Simulation summary

Calculations on ZrMoS₄ in Pmmn (+3.6% uniaxial strain along [100]) with r2SCAN+D3(BJ) yield an electronic DOS in a window of about ±0.4 eV centered on the Fermi energy of 0.563 states/eV per atom, an elastic strain energy of 11.36 meV atom⁻¹ and an axial stress under uniaxial loading (tensile positive) of 4.683 GPa.
With rMS-RPBEl, we obtain for Rb₂FeRuO₆ in R3m an electronic DOS in a window of about ±0.4 eV centered on the Fermi energy of 0.218 states/eV per atom, a DOS spin polarization near E_F of -15.93 % and a maximum spin magnetic moment on a single atom of 1.417 μB.